Computed values

Ti1 Zr3 (space group P63/mmc) | r2SCAN meta-GGA | interband contribution to ε2 at 0.5 eV: 49 | interband contribution to ε2 at 0.75 eV: 56 | interband contribution to ε2 at 1 eV: 50 | interband contribution to ε2 at 1.25 eV: 40 | interband contribution to ε2 at 1.5 eV: 31 | interband contribution to ε2 at 2 eV: 30
Al2 Pd3 Sc3 (space group P63/mcm) | r2SCAN meta-GGA | interband contribution to ε2 at 3 eV: 8.8 | interband contribution to ε2 at 5 eV: 9.3
Ga1 Ir2 Mg2 (space group Immm) | r2SCAN meta-GGA | interband contribution to ε2 at 3 eV: 9.0 | interband contribution to ε2 at 5 eV: 10
Mg6 Pd16 Si7 (space group Fm-3m) | r2SCAN meta-GGA | interband contribution to ε2 at 0.5 eV: 100 | interband contribution to ε2 at 0.75 eV: 63 | interband contribution to ε2 at 1 eV: 60 | interband contribution to ε2 at 1.25 eV: 30 | interband contribution to ε2 at 1.5 eV: 23 | interband contribution to ε2 at 2 eV: 15
Ba2Cu5Si4 (space group C2/m) | r2SCAN meta-GGA | interband contribution to ε2 at 0.5 eV: 34 | interband contribution to ε2 at 0.75 eV: 23 | interband contribution to ε2 at 1 eV: 20 | interband contribution to ε2 at 1.25 eV: 21 | interband contribution to ε2 at 1.5 eV: 20 | interband contribution to ε2 at 2 eV: 17
Br1 Zr1 (space group R-3m) | r²SCAN+rVV10 | interband contribution to ε2 at 0.5 eV: 9.7 | interband contribution to ε2 at 0.75 eV: 7.7 | interband contribution to ε2 at 1 eV: 5.6 | interband contribution to ε2 at 1.25 eV: 4.9 | interband contribution to ε2 at 1.5 eV: 5.4 | interband contribution to ε2 at 2 eV: 6.3
Al3 Y1 (space group P63/mmc) | r2SCAN meta-GGA | interband contribution to ε2 at 0.5 eV: 50 | interband contribution to ε2 at 0.75 eV: 46 | interband contribution to ε2 at 1 eV: 42 | interband contribution to ε2 at 1.25 eV: 35 | interband contribution to ε2 at 1.5 eV: 33 | interband contribution to ε2 at 2 eV: 31
B1 Si3 Tb5 (space group P63/mcm) | r2SCAN meta-GGA | interband contribution to ε2 at 0.5 eV: 38 | interband contribution to ε2 at 0.75 eV: 27 | interband contribution to ε2 at 1 eV: 27 | interband contribution to ε2 at 1.25 eV: 22 | interband contribution to ε2 at 1.5 eV: 18 | interband contribution to ε2 at 2 eV: 15
Ag3 Ga1 La1 (space group Cmcm) | r2SCAN meta-GGA | interband contribution to ε2 at 0.5 eV: 93 | interband contribution to ε2 at 0.75 eV: 56 | interband contribution to ε2 at 1 eV: 41 | interband contribution to ε2 at 1.25 eV: 27 | interband contribution to ε2 at 1.5 eV: 18 | interband contribution to ε2 at 2 eV: 13
Ag2 Au1 Ge1 Te4 (space group I-42m) | r²SCAN+rVV10 | interband contribution to ε2 at 0.5 eV: 13 | interband contribution to ε2 at 0.75 eV: 14 | interband contribution to ε2 at 1 eV: 7.3 | interband contribution to ε2 at 1.25 eV: 9.2 | interband contribution to ε2 at 1.5 eV: 9.2 | interband contribution to ε2 at 2 eV: 4.9
Al5 Ni4 Ta1 (space group P4/mmm) | r2SCAN meta-GGA | interband contribution to ε2 at 0.5 eV: 80 | interband contribution to ε2 at 0.75 eV: 33 | interband contribution to ε2 at 1 eV: 24 | interband contribution to ε2 at 1.25 eV: 19 | interband contribution to ε2 at 1.5 eV: 19 | interband contribution to ε2 at 2 eV: 16
Bi2 Ca2 Sn1 (space group P63/mmc) | r²SCAN+rVV10 | interband contribution to ε2 at 3 eV: 15 | interband contribution to ε2 at 5 eV: 5.7
Re4 Si2 Sm1 (space group P42/mnm) | r2SCAN meta-GGA | interband contribution to ε2 at 3 eV: 24 | interband contribution to ε2 at 5 eV: 9.9
Mn1 O4 Yb1 (space group I41/amd) | r²SCAN+U | interband contribution to ε2 at 0.5 eV: 6.9 | interband contribution to ε2 at 0.75 eV: 2.1 | interband contribution to ε2 at 1 eV: 1.3 | interband contribution to ε2 at 1.25 eV: 1.2 | interband contribution to ε2 at 1.5 eV: 0.22 | interband contribution to ε2 at 2 eV: 0.64
Ge1 Sc1 (space group Immm) | r2SCAN meta-GGA | interband contribution to ε2 at 0.5 eV: 67 | interband contribution to ε2 at 0.75 eV: 38 | interband contribution to ε2 at 1 eV: 25 | interband contribution to ε2 at 1.25 eV: 23 | interband contribution to ε2 at 1.5 eV: 21 | interband contribution to ε2 at 2 eV: 20
Al2 Au1 Cu3 Zr2 (space group P3m1) | r2SCAN meta-GGA | interband contribution to ε2 at 3 eV: 14 | interband contribution to ε2 at 5 eV: 11